crystal & symmetry & case & method & result \\
\hline
MoCaF$_6$ & Fm$\bar{3}$m, cubic & substrate: MgO(001) & DFT (r2SCAN) & strain at the best simple match to MgO(001) 0.1 %; strain at the best match to MgO(001) that keeps its symmetry 0.1 %; smallest cell that fits MgO(001) within 2% 35 Å² \\
MgO$_2$H$_2$ & Fdd2, orthorhombic & substrate: MgO(001) & vdW-DF-cx & strain at the best simple match to MgO(001) 1.4 %; smallest cell that fits MgO(001) within 2% 18 Å² \\
OsTh$_5$As$_4$ & P4/nmm, tetragonal & substrate: MgO(001) & DFT (r2SCAN) & strain at the best simple match to MgO(001) 0.9 %; strain at the best match to MgO(001) that keeps its symmetry 0.9 %; strain at the best simple match to MgO(001) that keeps its symmetry 0.9 %; smallest cell that fits MgO(001) within 2% 18 Å² \\
MoSrRa$_2$O$_6$ & I4/m, tetragonal & substrate: MgO(001) & DFT (r2SCAN) & strain at the best simple match to MgO(001) 2.8 %; strain at the best match to MgO(001) that keeps its symmetry 2.8 %; strain at the best simple match to MgO(001) that keeps its symmetry 2.8 %; smallest cell that fits MgO(001) within 2% 150 Å² \\